Simulation summary

SnSi2 (space group P3m1), Mg substituting for Si (site 6 of 8), 1 in 32 | PBE+rVV10L (remark: doubtful: it includes the strain energy of another functional's geometry) | substitution energy 0.88 eV
Mg4AsBr3Cl2 (space group P-62m) | PET-OMAD-S+D3(BJ) (machine-learned potential) | Debye characteristic temperature from elastic data 202.9 K
intermetallic Li2Ga (space group Cmcm, orthorhombic) | SCAN | density of states within about 0.2 eV of the Fermi energy 0.228 states/eV per atom
TeSe5 (space group P1, triclinic) | r2SCAN (remark: doubtful: it includes the strain energy of another functional's geometry) | enthalpy of mixing ΔH_mix with respect to pure P3121 tellurium and P3121 selenium -2.007 meV atom⁻¹
RuNiGe2 (ruthenium nickel germanide) (space group Pmn2_1, orthorhombic), (010) surface plane, slab thickness = 11.2 Å | r2SCAN | surface energy σ 2.43 J/m2
Li2PtSb (lithium platinum antimonide) (space group F-43m, cubic), (110) surface plane, slab thickness = 13.5 Å | PBEsol (remark: doubtful: it includes the strain energy of another functional's geometry) | surface energy σ 0.85 J/m2
Cs3KTa2Cl12 (cesium potassium tantalum chloride) (space group P-4m2, tetragonal) | PBE | calculated band gap Eg 0.00 eV
L11 CuNi (space group R-3m, rhombohedral), (11-20) surface plane, slab thickness = 7.4 Å | PBEsol (remark: doubtful) | net spin moment 0.16 μB/atom
TaVO4 (tantalum vanadium oxide) (space group Cmmm, orthorhombic), (100) surface plane, slab thickness = 6.6 Å | PBEsol | surface energy σ 0.90 J/m2
TaMo2 (space group Fmmm) | PET-OMat-S (machine-learned potential) | mean atomic volume 16.5 Å³/atom
TiGeSi (space group F222, orthorhombic), (110) surface plane, slab thickness = 8.5 Å | PBE | surface energy σ 1.84 J/m2
Cs2HfF6 (space group P-3m1) | PET-MAD-S 1.6 (machine-learned potential) | ΔHf -3.74 eV per atom